Computed values

[r2SCAN+rVV10] triclinic C₁₂H₁₄N₂S₆ in P1̄, no. 2: elastic constant (C45) = 0.0 GPa, elastic constant (C46) = 0.4 GPa, elastic constant (C56) = -0.4 GPa
[DFT-r2SCAN] tetragonal TiRh₂Ge in I4/mmm, no. 139: elastic constant (C11) = 294 GPa, elastic constant (C12) = 210 GPa, elastic constant (C13) = 162 GPa, elastic constant (C33) = 346 GPa, elastic constant (C44) = 65.4 GPa, elastic constant (C66) = 171 GPa
[DFT-r2SCAN] Sr7Ru4O19 in C2/m: elastic constant (C46) = 1.1 GPa
[DFT-r2SCAN] Hg4OF6 in P63mc: elastic constant (C11) = 131 GPa, elastic constant (C12) = 93.9 GPa, elastic constant (C13) = 77.1 GPa, elastic constant (C33) = 123 GPa, elastic constant (C44) = 15.1 GPa